DFT results

Compound & Symmetry & Method & Average volume per atom [Å^3/atom] \\
\hline
orthorhombic CuIn$_{5}$ & Cmmm & DFT-PBEsol & 22.7 \\
tetragonal CdCrRh$_{4}$Ga$_{2}$ & P4/mmm & HISS & 14.1 \\